{"formula": "margarosanite (Ca₂PbSi₃O₉)", "xc": "r2SCAN meta-GGA", "2p-projected electron count per O site in the occupied bands": 5.2, "occupied O 2p band center relative to the valence band maximum [eV]": -2.31}
{"formula": "La-Pd-Au-Sn compound LaPdAuSn", "sg": "P3̄m1", "xc": "r2SCAN meta-GGA", "5d-projected electron count per La site in the occupied bands": 2.1, "centroid of the occupied La 5d PDOS (E_F = 0) [eV]": -2.65, "4f-projected electron count per La site in the occupied bands": 0.2, "centroid of the occupied La 4f PDOS (E_F = 0) [eV]": -2.28, "4d-projected electron count per Pd site in the occupied bands": 9.3, "centroid of the occupied Pd 4d PDOS (E_F = 0) [eV]": -3.11}